Simulation summary

compound; method; result
gas-phase reaction BiH2(NEt2) → BiH3 + EtN=CHMe; PBE0-D3(BJ); "transition-state imaginary wavenumber (magnitude) 837 cm-1; d(C-H) of the breaking bond in the transition state 2.004 Å; d(Bi-N) of the breaking bond in the transition state 2.289 Å; dTS(Bi-H), forming bond 2.207 Å"
the gas-phase reaction ZrH4 + NH3 → ZrH3(NH2) + H2; PBE0-D3(BJ); "transition-state imaginary wavenumber (magnitude) 1249 cm-1; d(N-H) of the breaking bond in the transition state 1.313 Å; d(Zr-H) of the breaking bond in the transition state 1.989 Å; H-H distance of the forming bond at the TS 1.067 Å; dTS(Zr-N), forming bond 2.166 Å"
the gas-phase reaction TeH(OEt) → TeH(OH) + C2H4; PBE0-D3(BJ); "transition-state imaginary wavenumber (magnitude) 1244 cm-1; d(C-H) of the breaking bond in the transition state 1.606 Å; d(O-C) of the breaking bond in the transition state 1.633 Å; dTS(O-H), forming bond 1.114 Å"
the gas-phase reaction SiCl3(OiPr) → SiCl3(OH) + propene; PBE0-D3(BJ); "transition-state imaginary wavenumber (magnitude) 1151 cm-1; d(C-H) of the breaking bond in the transition state 1.225 Å; d(O-C) of the breaking bond in the transition state 2.222 Å; dTS(O-H), forming bond 1.506 Å"